Task: estimate the r2SCAN+rVV10 result for dicarbonyl(cyclopentadienyl)cobalt adsorbed on bare ruthenium(0001) (1.01 nm² periodic slab model).
Answer: change in the cell's dipole moment on adsorption (positive if its positive end points outward) 0.48 e Å, change in work function on adsorption -0.89 eV, zero-point correction to the adsorption energy -0.05 eV and harmonic entropy of adsorption (250 °C, 1 bar) -219 J/(mol K)

Task: estimate the r2SCAN+rVV10 result for benzaldehyde adsorbed on NH2/NH-terminated amorphous Si3N4 (4.3 NH2/nm², 4.3 NH/nm²) (1.16 nm² periodic slab model) (remark: one patch of a glass that a learned potential made; the slab has a lower form).
Answer: change in the cell's dipole moment on adsorption (positive if its positive end points outward) -0.13 e Å, zero-point correction to the adsorption energy 0.04 eV and harmonic entropy of adsorption (250 °C, 1 bar) -174 J/(mol K)

Task: estimate the r2SCAN+rVV10 result for MoO2Cl2 adsorbed on bare molybdenum(110) (1.12 nm² periodic slab model) (remark: a structure isn't fully relaxed; the adsorbed molecule has a nearly broken bond).
Answer: change in the cell's dipole moment on adsorption (positive if its positive end points outward) 0.09 e Å, change in work function on adsorption -0.19 eV, zero-point correction to the adsorption energy -0.02 eV and harmonic entropy of adsorption (250 °C, 1 bar) -190 J/(mol K)

Q: What does r2SCAN+rVV10 give for acetylacetone (enol) adsorbed on methylated a-SiO2 (SiOCH model) with 2.8 Si-CH3 and 1.4 OH per nm² (1.45 nm² periodic slab model) (remark: one patch of a glass that a learned potential made; the slab may have a lower form)?
A: The change in the cell's dipole moment on adsorption (positive if its positive end points outward) is 0.14 e Å, the zero-point correction to the adsorption energy is 0.06 eV and the harmonic entropy of adsorption (250 °C, 1 bar) is -179 J/(mol K).